GGA-PBEsol gives DyNi2Pb in Fm-3m a density of 12.00 g/cm³, a mean distance to the nearest neighbour of 2.797 Å, a lattice constant a of 6.460 Å and a mean distance from the Ni site to its 8 nearest neighbours of 2.797 Å.

r²SCAN+rVV10 predicts that MoZr2Se3Te3 in P3m1 has a density of 6.356 g/cm³, a mean distance to the nearest neighbour of 2.740 Å, a lattice constant a of 3.745 Å, a lattice constant c of 19.32 Å and a mean distance from the Mo site to its 6 nearest neighbours of 2.613 Å.